DFT results

At the LAK on r²SCAN geometries level, monoclinic β-Ga2O3 (C2/m) with 1.67% of the Ga atoms replaced by Sn (6.3×10²⁰ cm⁻³) (neutral impurity under periodic boundary conditions, site surrounded by 6 O, site-symmetry group m (C_s), cell held at the undoped r2SCAN lattice, without spin-orbit coupling) (remark: not checked against measurements) shows a zone-folding-corrected Fermi velocity ratio v_F(doped)/v_F(undoped band) of 1, an unfolded-band spectral weight at k_F of 98 %, a relative Sn weight in the band's Fermi-surface states of 3.0 % and a site-projected band weight at the Fermi surface (replaced atom, before doping) of 0.9 %.
According to r²SCAN+rVV10, an inhibitor layer of trimethylamine (bound by NMe3 → NMe3*) on amorphous Al2O3 with 7.2 OH per nm² (1.11 nm² cell) (remark: this method missed its lab check on layers' densities and losses; another form might fill its gaps; one patch of a glass that a learned potential made; the slab has a lower form; this layer may not form) has a θ_sat, until sites run out or further molecules gain over 0.5 eV less than the first of 0.9 molecules per nm².
According to r²SCAN on r²SCAN+rVV10 geometries, a Mo atom (in C8H18MoN2; bonded to 2 N, and to 2 O of the surface) of the adsorbed product of the step O-H* + O-Mo(NtBu)2(NMe2)* → (O)2Mo(NtBu)2* + HNMe2 (earlier: Mo(NtBu)2(NMe2)2 binds at O-H and loses NMe2 as HNMe2) on a-SiO2 with OH coverage of 4.1 nm⁻² (surface coverage 0.69 nm⁻²) (remark: one small patch, and a learned potential made the glass; the surface is metastable, as it has a lower form; the product may have lower forms) has a ground-state Bader charge of Mo of 2.34 e, a Bader charge on core-ionised Mo, counting the hole's positive charge of 2.05 e and an adsorbate Bader electron gain in the core-hole state (overstates charge transfer) of 0.34.
At the r²SCAN ΔSCF level, an In atom (neighbours O at 2.13, 2.24, 2.25, 2.33 and 2.35 Å; H at 1.85 Å; nearest metal Ga at 3.10 Å; 1.85 Å from the defect) at an O vacancy holding one H (charge +1; as H on metal; the missing O was bonded to 3 In; nearest metals In at 1.9 Å, In at 2.2 Å, In at 2.3 Å, Ga at 2.9 Å and Ga at 3.5 Å) in amorphous InGaZnO4 (cooled at 3 K/ps) (remark: not checked against measurements; a learned potential made the glass; without the cell's charged background, about 0.2 eV higher per unit of positive charge) shows a core-electron binding energy shift ΔCEBE of In 3d from the In mean in the defect-free film of 0.28 eV.
According to HSE06 (relaxed in HSE06), H at an interstitial site in amorphous In-Ga-Zn oxide (In:Ga:Zn = 2:3:1 at. ratio) (remark: a learned potential made the glass; not checked against measurements; in r2SCAN it would probably ionise first at some sites) has a site-to-site variation (standard deviation) of the lowest single-step migration energy, H moving among metals at charge -1 of 0.36 eV.
At the r²SCAN-D4//ωB97X-D3(BJ) level, cleavage of the TiH–O bond in gas-phase Ti(O)H (remark: not checked against measurements) shows a bond cleavage energy at 0 K of 7.05 eV.
According to rev-vdW-DF2//r²SCAN+rVV10, the reaction Hthd → C11H19O2* + H* (by C-H scission; Hthd = 2,2,6,6-tetramethyl-3,5-heptanedione (enol)) on bare Mo(110) slab (1.54 nm² of surface per supercell) (remark: r2SCAN+rVV10 missed its lab check on barriers) has an activation barrier from the adsorbed state of 0.68 eV and an E_TS relative to the separated reactants of -2.01 eV.
At the DD-RSH-CAM level, Ru_i in zirconium(IV) oxide (ZrO2) (space group P42/nmc) (remark: a lower state may be missing; this method missed its lab check on levels) shows a full width at half maximum of the emission band at 300 K for electron capture at charge +3 of 0.66 eV.
At the r²SCAN+rVV10 level, a surface W atom (bonded to 10 W, and to C and S of the adsorbate; level with the adsorbate-free surface's top heavy atom) beside reacted PhSH (split into C6H5S (on W) and H (on W)) on bare W(110) (coverage 0.88 per nm²) (remark: other products may be lower) shows a length of the shortest tungsten–tungsten bond of 2.72 Å, a longest W–W bond of 3.20 Å, a substrate–adsorbate bond distance d(W–C) of 2.16 Å and a substrate–adsorbate bond distance d(W–S) of 2.49 Å.
According to ωB97M-V//ωB97X-D3(BJ), the gas-phase fragmentation [SnH(NH2)3]⁺ → [SnH(NH2)2]⁺ + NH2 (remark: not checked against measurements) has an energy change on dissociation at 0 K of 1.32 eV.
According to LAK on r²SCAN geometries, an O atom (bonded to 4 In; 3.05 Å from the defect) at interstitial H (charge -1; as H on metal; nearest metals In at 1.8 Å, In at 2.1 Å, Zn at 2.6 Å, Ga at 3.1 Å and In at 3.2 Å) in amorphous InGaZnO_x (In/Ga/Zn molar ratio 3/1/2) (remark: such values missed their lab check; a learned potential made the glass; usually not the lowest form at this charge) has an electric quadrupole coupling constant C_Q of the O-17 nucleus of -1.67 MHz.
At the optB88-vdW//rev-vdW-DF2 level, star-C4 adsorbed on Si-terminated tetragonal WSi2(112) (star-C4: three bare carbon atoms around a fourth) (remark: the same calculation in rev-vdW-DF2 missed its lab check; the surface itself rearranges) shows a formation energy w.r.t. CH4(g) + H2(g) of 7.74 eV.
At the rev-vdW-DF2//r²SCAN+rVV10 level, the reaction [C5H4N]* + Hf(MeCp)2Me(OMe) → Me* + [C5H4N]Hf(MeCp)2(OMe)* (Hf(MeCp)2Me(OMe) = methoxo(methyl)bis(methylcyclopentadienyl)hafnium) at a full inhibitor layer of pyridine (bound by pyridine → C5H4N* + ½ H2; 4.7 per nm²), less one molecule per cell, on bare Cu(111) slab (1.48 nm² of surface per supercell) (remark: not checked against measurements; from a constrained structure, not a true saddle) shows an E_TS relative to the separated reactants of 1.85 eV and an activation barrier from the adsorbed state of 2.67 eV.
At the HSE06 hybrid DFT level, Ni on Hf's site in monoclinic HfO2 (space group P21/c) (charge -1, spin 1/2, about C1 symmetry, nucleus: Ni with 6 O at 1.86 to 2.22 Å, part of the defect and with the most spin) (remark: transition-metal guests' couplings missed their lab check; the ground state is unsure; the orbital term is left out, and may be large) shows a ⁶¹Ni anisotropic hyperfine interaction constant b (A_∥ = a + 2b) of -65.2 MHz.
At the ωB97M-V/SMD//B3LYP-D4 level, the aqueous cleavage of the In-O bond of [In(OH)3-OSi(OH)3]⁻ (a cluster model of a silicate of In) by HF with H3O⁺ (3 further explicit waters, etchant at 1 mol/L, its parts already together, a path on which the metal first binds the new group) (remark: this method missed its lab check; the change with temperature is unreliable; the metal has fewer neighbors than in many solids, so may react far more easily than its film; the metal may hold too few waters; ωB97M-V's barriers on metals are below measured ones; forms with a further bridge, which can be much lower, were left out) shows a Gibbs energy of activation at 80 °C taken as the largest increase from the reactants or any preceding minimum of 37.2 kJ/mol and a log10 of the Eyring rate constant per bond (s⁻¹) at 80 °C and 1 M preassociated etchant of 7.4.
At the rev-vdW-DF2 level, the loss of one H atom from adsorbed AlH2I to the Al/Ni-terminated NiAl(110) surface, leaving AlHI* and H* shows an Al–H distance in the transition state, breaking bond of 2.24 Å, a magnitude of the TS imaginary frequency with the slab atoms held fixed of 263 cm-1, a net QTAIM charge on the adsorbate in the transition state of 0.18 e and a zero-point vibrational energy correction to the forward reaction barrier of -0.07 eV.
At the scalar-relativistic r²SCAN level, the Cd–Pt pair (neutral atoms, isolated) (lowest-lying state found, taken as positive with the positive pole at Pt) shows a dipole at 0.4 Å internuclear separation of 1.39 D, a dipole at 0.45 Å internuclear separation of -0.01 D, a dipole at 0.5 Å internuclear separation of -1.60 D, a dipole at 0.6 Å internuclear separation of 1.02 D, a dipole at 0.7 Å internuclear separation of 0.25 D and a dipole at 0.8 Å internuclear separation of 0.52 D.
According to r²SCAN-D4//ωB97X-D3(BJ), the protonolysis channel of the gas-phase IrF6 + HN(CH3)2 reaction leading to Ir(N(CH3)2)F5 + HF (remark: the same calculation in ωB97M-V missed its lab check on activation energies; strong spin-orbit coupling is left out) has a ΔH‡(298 K) from separated reactants on the quartet surface of 53.8 kJ/mol.
According to DFT (PBEsol), Au self-diffusion along the Σ7 (321)[-111] symmetric tilt grain boundary in fcc Au (remark: the same calculation in r2SCAN missed its lab check; may depend on the cell's width) has an E_m^SIA along [1-45] for Au of 0.55 eV.
At the r²SCAN+rVV10 level, the reaction N-H* + Mo(C6H6)2 → N-Mo(C6H6)(C6H6·H)* on amorphous Si3N4 surface with 4.3 NH2 nm⁻² and 4.3 NH nm⁻² (1.16 nm² of surface per supercell) (remark: this method missed its lab check on barriers; a lower path may exist; a structure isn't fully relaxed; an approximate top, which may be no true saddle; its edge-sharing tetrahedra may be unusually reactive; one patch of a glass that a learned potential made; the slab has a lower form) shows an E_TS relative to the separated reactants of 0.99 eV.
At the transition-state theory with Eckart tunneling on r²SCAN-D4//ωB97X-D3(BJ) level, the homogeneous gas-phase protolytic reaction between SiF4 and HCOOH producing SiF3OCHO and HF (remark: the same calculation in ωB97M-V missed its lab check on rates) shows a log₁₀ of the rate coefficient in cm³ molecule⁻¹ s⁻¹ at 100 °C in the high-pressure limit of -19.9, a log₁₀ of the rate coefficient in cm³ molecule⁻¹ s⁻¹ at 200 °C in the high-pressure limit of -18.7, a log₁₀ of the rate coefficient in cm³ molecule⁻¹ s⁻¹ at 300 °C in the high-pressure limit of -17.9 and a log₁₀ of the rate coefficient in cm³ molecule⁻¹ s⁻¹ at 400 °C in the high-pressure limit of -17.4.
According to ωB97M-V/C-PCM//B3LYP-D4 with no outer waters, the aqueous-phase ligand exchange [Pt(H2O)4]²⁺ + C2H2N3⁻ → [Pt(C2H3N3)(OH)(H2O)2]⁺ + H2O (ligand, in any protonation state: 1,2,4-triazole) (remark: the same calculation in ωB97M-V/SMD missed its lab check) has a log K for binding at 25 °C of 34.4.
According to r²SCAN+rVV10, HfCl4 on the unpassivated, Ti-terminated (111) surface of TiN (molecularly adsorbed at 1.08 per nm²) (remark: the program warned about an electronic state; partly dissociated, with a bond stretched by over 18%; may include a change of the slab's magnetic state; the slab's magnetism is unchecked; the slab's magnetism is probably much exaggerated; at best metastable, as a reacted form is lower in r2SCAN+rVV10) has a surface deformation energy of 0.10 eV, a ΔE_def of the adsorbate of 3.27 eV, an E_int between the deformed adsorbate and surface of -7.28 eV, a nonlocal correlation contribution to the adsorption energy (dispersion) of -0.70 eV, a ΔZPE_ads of 0.02 eV and a highest harmonic vibrational frequency of the adsorbate of 346 cm-1.
According to HSE06 on r²SCAN geometries, a Zn atom (bonded to 4 O; 2.58 Å from the defect) at interstitial H (charge -1; as a hydroxyl; nearest metals Zn at 2.4 Å, Ga at 2.5 Å, Zn at 2.6 Å, Ga at 2.7 Å and Zn at 2.7 Å) in amorphous InGaZnO_x (In/Ga/Zn molar ratio 1/2/1) (remark: such values missed their lab check; a learned potential made the glass; it may ionize in a larger cell; metals trap two of the electrons, and in HSE06 such forms are almost never as stable as charge +1; the sign means little, as η is near 1) has a ⁶⁷Zn quadrupolar coupling constant C_Q of -23.1 MHz.
According to r²SCAN+rVV10, tetragonal (P42/nmc) ZrO2 with Y on 12.5% of the cation sites and compensating vacancies on 3.12% of the O sites, with the dopants clustered on neighbouring sites (stress-free, Zr28Y4O62 cell) (remark: this method missed its lab check; the polar phase is strongly distorted) has an energy relative to the polar orthorhombic Pca2_1 phase of -31.9 meV per formula unit.
At the r²SCAN ΔSCF on r²SCAN+rVV10 geometries level, a surface Si atom (bonded to 3 Co and 3 Si, and to O of the adsorbate; 0.1 Å below the adsorbate-free surface's top heavy atom) beside reacted acetic acid (split into C2H3O (on Co and Si) and OH (on Si)) on pristine CoSi2(111) terminated by a complete Si–Co–Si triple layer (surface coverage 0.91 nm⁻²) (remark: its lab check passed, but had no case like this; other products may be lower) shows a Si 2p3/2 core-level binding energy (CLBE, Fermi-level reference, aligned to one measured peak) of 99.73 eV, a binding energy offset of the silicon 2p3/2 photoemission peak from the substrate's own peak of 0.34 eV, an initial-state contribution to the Si 2p3/2 core-level shift relative to the substrate peak of 0.28 eV and a ΔBE_final(Si 2p3/2) vs. substrate peak of 0.06 eV.
According to detailed balance with unit sticking on r²SCAN+rVV10//rev-vdW-DF2, Al3Sc(111) slab with Al/Sc termination carrying adsorbed Al(acac)(CH3)2 (acac: acetylacetonate) (remark: the same calculation in rev-vdW-DF2 missed its lab check on binding energies) has a log10 k_des (s⁻¹) at 200 °C of 3.2, a log10 k_des (s⁻¹) at 300 °C of 6.1 and a log10 k_des (s⁻¹) at 400 °C of 8.2.
At the B2GP-PLYP-D3(BJ)//ωB97X-D3(BJ) level, the dissociative attachment process e + ZrF4(NH3) → F + ZrF3(NH3)⁻ in the gas phase (remark: not checked against measurements) shows a thermochemical threshold E_th(0 K) of 6.21 eV.
At the ωB97X-D3(BJ) level, the reactant complex of the gas-phase reaction Ru(dmpd)2 + Si(OH)4 → Ru(OSi(OH)3)(dmpd) + Hdmpd (singlet; second reactant: a molecular model of a silanol, in a model with no Si-H; surface modeled: silica; Hdmpd: 2,4-dimethyl-1,3-pentadiene, dmpd: 2,4-dimethylpentadienyl) shows a r(Ru–C) of the scissile bond of 2.16 Å, a Ru-C Mayer bond order (bond broken by the reaction) of 2.80, a r(H–O) of the scissile bond of 0.98 Å, a H-O Mayer bond order (bond broken by the reaction) of 0.84, a Ru–O distance (bond formed in the reaction) of 3.76 Å and a Ru-O MBO (bond formed on reaction) of 0.00.
According to r²SCAN+rVV10, one CO molecule in hydrogenated amorphous silicon carbon nitride (SiCN:H) with 39 at.% H (model composition Si36N22C28H54) (transition-state structure in one cell's limiting constriction, whose centre lies 1.87 Å from the nearest atom of the undistorted network, shortest contact 2.17 Å from guest C to host H) (remark: the glass is a bond-switching model; for the intact gas, which may also react with the glass; the gas only turns or shifts at the saddle) has a highest harmonic frequency of the guest (host atoms fixed) of 2160 cm-1, an ω_harm of the guest (2nd highest mode, fixed host) of 250 cm-1, a harmonic wavenumber ν̃ of the 3rd highest guest mode in a rigid glass matrix of 150 cm-1, a 4th highest harmonic normal-mode frequency of the gas species with the glass network fixed of 140 cm-1 and a 5th highest harmonic normal-mode frequency of the gas species with the glass network fixed of 110 cm-1.
At the r²SCAN + Landauer transport level, the Σ5 (210)[001] symmetric tilt grain boundary in rock-salt TaC (remark: this method missed its lab check on pure metals' clean boundaries; may not be converged) shows a specific resistance of 2.25 fΩ m², a R̄ of 70.2 % and a conductance per area from the Landauer formula of 0.3116 ×10¹⁵ S/m².
At the DFT-LDA level, ferroelectric orthorhombic (Pca2_1) Hf0.75Zr0.25O2 with 4.69% uncompensated oxygen vacancies (per O site) (unstressed, a single quasi-random Hf24Zr8O61 supercell, uniform P reversal in which polar and spacer layers trade places) (remark: not checked against measurements; an electronic state is unsure) shows an energy of the switched state referenced to the as-built state, dopants staying on the same sites of 8.9 meV per formula unit.